Simulation summary

* Au2(O2)F6 [P-31m]: r2SCAN+rVV10 density 4.31 g/cm³, energy above competing phases 215 meV/atom, cohesive energy 2.59 eV/atom